Q: What does B2GP-PLYP-D3(BJ)//ωB97X-D3(BJ) give for gaseous SnCl2(NCMe) (name: (acetonitrile)dichlorotin) (remark: not checked against measurements)?
A: The vertical ionization energy is 9.57 eV, the first adiabatic ionization energy is 8.53 eV, the E(neutral) − E(anion) with both at the neutral equilibrium geometry is 0.37 eV, the adiabatic electron affinity EA_ad (anion fragments into a weakly bound complex) is 1.46 eV and the vertical detachment energy (VDE) of the anion as a loosely bound fragment complex is 2.16 eV.

Task: estimate the CCSD(T)//ωB97X-D3(BJ) result for gaseous aniline.
Answer: vertical ionization energy 8.04 eV and first adiabatic ionization energy 7.71 eV